Task: estimate the PBEsol+SOC result for Cs2LiMnI6 (space group P-3m1).
Answer: magnetic moment 0.40 Bohr magnetons per atom

Task: estimate the DFT (PBEsol) result for Rh2Ni3 (space group Immm) (remark: doubtful).
Answer: magnetic moment 0.14 Bohr magnetons per atom

Task: estimate the mBEEF result for Ti₂TaV₃C₄ (space group P3̄m1) (at 8 gigapascals).
Answer: magnetic moment 0.25 Bohr magnetons per atom

Task: estimate the DFT (r2SCAN) result for Ti5Al3 (space group I4/mcm).
Answer: magnetic moment 0.43 Bohr magnetons per atom

Task: estimate the DFT (PBEsol) result for Fe₃RuNi₈ (space group C2/m).
Answer: magnetic moment 1.12 Bohr magnetons per atom

Q: What does DFT (r2SCAN) give for hexagonal Ni₃In (ferromagnetic configuration)?
A: The magnetic moment is 0.21 Bohr magnetons per atom.

Task: estimate the DFT (LDA) result for B2 FeAl.
Answer: magnetic moment 0.29 Bohr magnetons per atom

Task: estimate the DFT (r2SCAN) result for H₄Pb₂CuO₄Br₂ (space group P4mm).
Answer: magnetic moment 0.08 Bohr magnetons per atom

Task: estimate the PBEsol+U+SOC result for Gd₂Rh₃Al (space group R3̄m) (at 7.5 gigapascals).
Answer: magnetic moment 2.36 Bohr magnetons per atom

Task: estimate the DFT (r2SCAN) result for PuB₂C (space group R3̄m) ((101̄0) plane strained biaxially by +4.5%, remaining dimensions unchanged).
Answer: magnetic moment 1.20 Bohr magnetons per atom

Task: estimate the hybrid DFT (HSE06) result for Pb₂FeNbO₆ (space group Fm3̄m) (remark: not the ground state).
Answer: magnetic moment 0.50 Bohr magnetons per atom

Q: What does WC give for Ag2Cr3TaS8 (space group R-3m) (spins parallel)?
A: The magnetic moment is 0.64 Bohr magnetons per atom.

Task: estimate the DFT (r2SCAN) result for CaCo₃SiGe₃O₁₂ (space group R3̄).
Answer: magnetic moment 0.45 Bohr magnetons per atom

Q: What does DFT (PBEsol) give for AgFeS₂ (space group I4̄)?
A: The magnetic moment is 0.00 Bohr magnetons per atom.

Q: What does DFT (PBEsol) give for PbOsF₆ (space group R3̄m)?
A: The magnetic moment is 0.25 Bohr magnetons per atom.

Q: What does DFT (r2SCAN) give for CoCuAl (space group P3m1)?
A: The magnetic moment is 0.59 Bohr magnetons per atom.